When an adatom of Cl on free-standing monolayer GaS is calculated with r2SCAN+rVV10, the most stable charge with Fermi level in mid gap is 0.00 e.
We ran r2SCAN+rVV10 on Ge on In's site in free-standing monolayer InSe and found that its most stable charge with Fermi level in mid gap is 1 e.
We ran hybrid DFT (HSE06) on Ti-for-P substitution in suspended monolayer black phosphorus and found that its most stable charge with Fermi level in mid gap is 0.00 e and its only stable charge is 0.00 e.
We ran hybrid DFT (HSE06) on Sn_S defect in a free-standing 2H-MoS2 monolayer and found that its most stable charge with Fermi level in mid gap is 0.00 e, its highest stable charge is 1 e and its lowest stable charge is -1 e.